We ran DFT (r2SCAN) on the (11-20) face of WC-type molybdenum phosphide (4.8 Å thick film) and found that its surface energy is 2.33 J m-2.
When the (110) face of ThSi2-type barium digermanide (10.0 Å thick film) is calculated with DFT (PBEsol), the surface energy is 0.60 J m-2.
We ran DFT (PBEsol) on the (001) face of fcc gold (4.1 Å thick film) and found that its surface energy is 1.26 J m-2. As measured, Au (fcc, Fm-3m) has a mean surface energy of 1.4 J/m² (solid surface tension).
When the (010) surface of Ti2Ni2GeSi [P21/m] (7.3 Å film) is calculated with r2SCAN+rVV10 (remark: doubtful: it includes the strain energy of another functional's geometry), the surface energy is 2.78 J m-2.
When the (110) face of orthorhombic HfGeTe₄ [Cmc2₁, orthorhombic] (7.7 Å thick film) is calculated with PET-OMat-S (machine-learned potential), the surface energy is 0.48 J m-2.
We ran DFT (PBEsol) on the (001) face of bridgmanite (magnesium metasilicate) (9.5 Å thick film) (remark: doubtful: it includes the strain energy of another functional's geometry) and found that its surface energy is 1.65 J m-2.
When the (11-20) face of trigonal Ga₂AlAs₃ [P3m1, trigonal] (6.0 Å thick film) is calculated with DFT (PBEsol), the surface energy is 0.77 J m-2.
When the (110) face of half-Heusler yttrium platinum antimonide (13.9 Å thick film) is calculated with DFT (r2SCAN), the surface energy is 1.24 J m-2.
When the (11-20) face of rhombohedral MgSnCTe [R3m, rhombohedral] (3.9 Å thick film) is calculated with PET-OMat-S (machine-learned potential), the surface energy is 0.30 J m-2.
When the (11-20) face of rhombohedral potassium metaantimonate [R-3, rhombohedral] (11.0 Å thick film) is calculated with MACE-MPA-0 (machine-learned potential), the surface energy is 0.55 J m-2.
We ran rev-vdW-DF2 on the (10-10) face of trigonal TiNb₃Ru₆Al₂ [P-3m1, trigonal] (11.3 Å thick film) (remark: doubtful: it includes the strain energy of another functional's geometry) and found that its surface energy is 2.87 J m-2.
When the (11-20) face of trigonal ordered Ga₀.₅Al₀.₅As₀.₅Sb₀.₅ [P3m1, trigonal] (4.2 Å thick film) is calculated with DFT (PBEsol), the surface energy is 0.52 J m-2.
We ran PET-OMat-S (machine-learned potential) on the (110) face of tetragonal Ta₂NbRu₃ [P4/mmm, tetragonal] (8.6 Å thick film) and found that its surface energy is 2.20 J m-2.
We ran PET-MAD-S 1.6 (machine-learned potential) on the (110) surface of LuScP2 [P4/mmm] (5.4 Å film) and found that its surface energy is 0.89 J m-2.
We ran r2SCAN+rVV10 on the (11-20) face of rhombohedral BaHfN₂ [R3m, rhombohedral] (9.1 Å thick film) (remark: doubtful: it includes the strain energy of another functional's geometry) and found that its surface energy is 0.86 J m-2.
We ran PET-OMAD-S (machine-learned potential) on the (110) face of tetragonal germanium diselenide [I-42d, tetragonal] (15.0 Å thick film) and found that its surface energy is 0.51 J m-2.